Computed values

Li₄OI₂, atomically thin sheet, +1.5% biaxial strain in its plane
functional: GGA-PBEsol
strain energy Es: 1.540 meV/atom
mean normal membrane stress (tension positive): 0.844 N/m

GaBP2 in P3m1, +2% uniaxial strain along [0001], other dimensions held
functional: revPBE
strain energy Es: 5.496 meV/atom
stress along the uniaxial loading direction (positive for tension): 5.283 GPa

CuFe₅Se₆ in P3̄m1, No. 164, -3% uniaxial strain along [11-20]
functional: SevenNet-l3i5 (machine-learned potential)
strain energy Es: 2.538 meV/atom
stress along the uniaxial loading direction (positive for tension): -1.635 GPa

PtSi4 in P4/nbm, -4.5% uniaxial strain along [100], other dimensions held
functional: MACE-MPA-0 (machine-learned potential)
strain energy Es: 24.77 meV/atom
stress along the uniaxial loading direction (positive for tension): -11.87 GPa

Mg₂Zn₂SSe₃ in P3m1, No. 156, +1% biaxial strain in the (0001) plane
functional: PET-MAD-S 1.6 (machine-learned potential)
strain energy Es: 1.553 meV/atom
mean biaxial stress (tension positive): 1.038 GPa

SiGe₃ in P3m1, No. 156, -0.75% biaxial strain in the (0001) plane
functional: GGA-PBEsol
strain energy Es: 1.515 meV/atom
mean biaxial stress (tension positive): -1.447 GPa

TiAsCl in P3m1, -1% biaxial strain in the (0001) plane
functional: PBE+D3(BJ)
strain energy Es: 1.909 meV/atom
mean biaxial stress (tension positive): -1.298 GPa

Tl₃Mg in P6₃/mmc, No. 194, +3% uniaxial strain along [11-20], other dimensions held
functional: PET-OMAD-S (machine-learned potential)
strain energy Es: 3.046 meV/atom
stress along the uniaxial loading direction (positive for tension): 1.161 GPa

RuNbO₄ in Cmmm, No. 65, +0.75% shear strain between [100] and [010]
functional: MACE-MPA-0 (machine-learned potential)
strain energy Es: 0.055 meV/atom
shear stress component: 0.208 GPa

Hf2GeSiO8 in Pm, +4.5% shear strain between [001] and [010]
functional: GGA-PBEsol
strain energy Es: 8.346 meV/atom
shear stress component: 5.642 GPa

Fe6Co2PtNi3 in Pm, -1.2% biaxial strain in the (001) plane
functional: EAM (force field)
strain energy Es: 0.988 meV/atom
mean biaxial stress (tension positive): -1.294 GPa

cubic BaTiO₃ in Pm3̄m, No. 221, -0.8% biaxial strain in the (001) plane
functional: PET-MAD-S 1.6 (machine-learned potential)
strain energy Es: 1.750 meV/atom
mean biaxial stress (tension positive): -2.786 GPa

ScZnAlO₄ in R3m, No. 160, -3% biaxial strain in the (0001) plane
functional: PW91
strain energy Es: 20.29 meV/atom
mean biaxial stress (tension positive): -10.28 GPa

MgHg₂SeTe₂ in P3m1, No. 156, +1.5% shear strain between [0001] and [11-20]
functional: r²SCAN
strain energy Es: 0.277 meV/atom
shear stress component: 0.179 GPa

In2GaN2As in P3m1, +2% uniaxial strain along [0001]
functional: GGA-PBE
strain energy Es: 3.170 meV/atom
stress along the uniaxial loading direction (positive for tension): 2.847 GPa

GaAlO3 in Cm, +2.25% biaxial strain in the (001) plane, other dimensions held
functional: GGA-PBE
remark: doubtful: it includes the strain energy of another functional's geometry
strain energy Es: -2.704 meV/atom

InGaAl2N4 in P-42m, +2% uniaxial strain along [100]
functional: GGA-PBE
strain energy Es: 2.308 meV/atom
stress along the uniaxial loading direction (positive for tension): 3.188 GPa

Ti₆AlSiC₄ in P6̄m2, No. 187, +2% uniaxial strain along [1-100], other dimensions held
functional: PET-OMat-S (machine-learned potential)
strain energy Es: 4.812 meV/atom
stress along the uniaxial loading direction (positive for tension): 6.106 GPa

TaNbVN3 in P3m1, +1% uniaxial strain along [1-100]
functional: PET-OMAD-S (machine-learned potential)
strain energy Es: 1.555 meV/atom
stress along the uniaxial loading direction (positive for tension): 4.900 GPa

YScNi₂Ga₁₀ in Pmmm, No. 47, +1.5% shear strain between [100] and [001]
functional: MACE-MPA-0 (machine-learned potential)
strain energy Es: 0.482 meV/atom
shear stress component: 0.603 GPa

BiSbS₃, atomically thin sheet, -1.6% biaxial strain in its plane
functional: GGA-PBE
strain energy Es: 4.487 meV/atom
mean normal membrane stress (tension positive): -1.619 N/m

FeNiB₂ in Amm2, No. 38, +1.2% biaxial strain in the (001) plane
functional: MACE-MPA-0 (machine-learned potential)
strain energy Es: 2.594 meV/atom
mean biaxial stress (tension positive): 4.325 GPa

Sc2InAlN4 in C2/m, +1.6% uniaxial strain along [100]
functional: GGA-PBE
strain energy Es: 2.931 meV/atom
stress along the uniaxial loading direction (positive for tension): 5.341 GPa

Sn₂PI in Pmc2₁, No. 26, -2.25% biaxial strain in the (100) plane
functional: LDA
remark: doubtful: it includes the strain energy of another functional's geometry
strain energy Es: -6.098 meV/atom

Sb₂Te₃ in Pnma, No. 62, +2.4% uniaxial strain along [001], other dimensions held
functional: PBE+D3(BJ)
strain energy Es: 2.997 meV/atom
stress along the uniaxial loading direction (positive for tension): 1.248 GPa

Si3As3N in P63/m, +3% biaxial strain in the (0001) plane
functional: PET-OMat-S+D3(BJ) (machine-learned potential)
strain energy Es: 10.66 meV/atom
mean biaxial stress (tension positive): 3.035 GPa

Pt₃Pd₅ in Cmm2, No. 35, +2% biaxial strain in the (001) plane, other dimensions held
functional: GGA-PBEsol
remark: doubtful
strain energy Es: 18.10 meV/atom

Nb₅N₆ in P6₃/mcm, No. 193, +2% biaxial strain in the (11-20) plane, other dimensions held
functional: PET-MAD-S 1.6 (machine-learned potential)
strain energy Es: 16.02 meV/atom
mean biaxial stress (tension positive): 11.12 GPa

Li₂MnF₆ in P4₂/mnm, No. 136, -0.8% biaxial strain in the (001) plane
functional: MACE-MPA-0 (machine-learned potential)
strain energy Es: 0.464 meV/atom
mean biaxial stress (tension positive): -0.862 GPa

TlInP₂ in R3m, No. 160, +2% biaxial strain in the (11-20) plane, other dimensions held
functional: MACE-MPA-0+D3(BJ) (machine-learned potential)
strain energy Es: 9.793 meV/atom
mean biaxial stress (tension positive): 2.827 GPa

WMoS₂Se₂ in P6̄m2, No. 187, -4.5% biaxial strain in the (0001) plane, other dimensions held
functional: PBE+D3(BJ)
strain energy Es: 68.88 meV/atom
mean biaxial stress (tension positive): -14.45 GPa

TiNbCo₄ in F4̄3m, No. 216, +1.5% biaxial strain in the (001) plane, other dimensions held
functional: SevenNet-l3i5 (machine-learned potential)
strain energy Es: 7.294 meV/atom
mean biaxial stress (tension positive): 6.076 GPa